| Formula | Functional | Remark | Formation energy with Al(s), CH4(g), HCl(g), HF(g) and H2(g) as reference species [eV] |
|---|---|---|---|
| Al(CH3)2ClF adsorbed on IrAl(110) exposing both Al and Ir atoms | r2SCAN+rVV10//rev-vdW-DF2 | the same calculation in rev-vdW-DF2 missed its lab check; some starts fell apart, so it may be short-lived | -3.16 |